compound  space group  method  remark  result
HgAlS2  C2/m  r2SCAN+rVV10  without LO-TO splitting  top zone-centre optical mode 512 cm^-1
PaNiGa2  Cmcm  r2SCAN  -  density 10.44 g/cm³; ΔE vs. competing phases 76 meV/atom; atomization energy per atom 4.61 eV/atom; Fermi-level density of states 0.88 per eV per atom